Calculated properties

MACE-MPA-0 (machine-learned potential) predicts that BaNiCu2 (space group R3m) (remark: without LO-TO splitting) has a maximum zone-center phonon frequency (no LO-TO splitting) of 212 cm^-1.
r2SCAN+D3(BJ) predicts that Mo$_{3}$S$_{4}$Se$_{2}$ (space group No. 8) (-1.5% biaxial strain parallel to (001)) has a hole effective mass m$_{h}$* harmonically averaged over directions of 0.768 m0, a strain-induced change in total energy of 3.866 meV/atom and an average in-plane stress (tensile positive) of -2.147 GPa.
HSE gives Al$_{3}$Zn$_{3}$Ta$_{2}$ (space group No. 47) (remark: doubtful: it includes the strain energy of another functional's geometry) a ΔE$_{f}$ of -0.21 eV atom⁻¹.
AM05 predicts that CoCdMgAs$_{2}$O$_{8}$ (space group No. 1) (+1.6% biaxial strain parallel to (001)) has a magnetization M of 0.23 μB per atom.
r²SCAN gives Sn$_{2}$InAg$_{9}$ (space group No. 187) (+1.5% biaxial strain parallel to (0001)) a cell length a of 3.117 Å, a c lattice constant of 28.00 Å, a density of 9.323 g/cc, an average nearest-neighbour interatomic distance of 2.906 Å, a shortest Sn nearest-neighbour distance of 3.049 Å and a maximum distance from Sn to its first-shell neighbors of 3.117 Å.
HSE predicts that Sc$_{2}$Te$_{3}$ (space group No. 70) (shear strain of +3.6% between the [100] and [001] directions) has a calculated E$_{g}$^dir of 0.687 eV, a strain-induced change in total energy of 3.473 meV/atom and a shear stress of 1.024 GPa.
HSE gives Na$_{4}$RbCsAs$_{2}$ (space group No. 25) a calculated energy band gap of 0.64 eV.
Stillinger-Weber (force field) predicts that ZnCd$_{3}$SSe$_{3}$ (space group No. 156) (+0.75% uniaxial strain parallel to [1-100]) has a volume per atom of 25.6 A^3/atom.
vdW-DF gives LuHBrI (space group No. 156) (remark: doubtful: it includes the strain energy of another functional's geometry) a ΔE$_{f}$ of -1.53 eV atom⁻¹.
GGA-PBEsol predicts that Rh3Ni2Cu (space group P3m1) has a magnetization M of 0.36 μB per atom.
GGA-PBEsol gives Pd$_{5}$Ni$_{5}$V$_{2}$ (space group No. 47) a ΔE$_{f}$ of -0.16 eV atom⁻¹.
GGA-PBEsol gives HfZn$_{2}$SiO$_{6}$ (space group No. 146) a lowest zone-center optical phonon frequency (negative if imaginary) of 61.13 cm^-1, a direction-averaged optical dielectric constant of 4.554, an orientationally averaged refractive index in the long-wavelength limit of 2.134 and a n$_{e}$ − n$_{o}$ of -0.034.